Crystal & Space group & Theory & Calculated largest E_g near the Fermi energy [eV] & Calculated E_gap (HOMO-LUMO) [eV] \\
\hline
Sr₂HgO₂Br₂ & C2/m & r2SCAN+rVV10 & 3.839 & 3.839 \\